DFT results

With LAK ΔSCF on r2SCAN geometries, we obtain for an O atom (neighbours Zn at 1.94 Å (which has 4 O), Zn at 2.05 Å (4 O), In at 2.15 Å (6 O), In at 2.21 Å (5 O)) in amorphous In-Ga-Zn-O (In:Ga:Zn = 2:1:2) (melt-quench model no. 4, without defects) (remark: not checked against measurements; a learned potential made the glass) a core-level O 1s binding-energy shift (relative to its element's mean in the defect-free film) of 0.00 eV.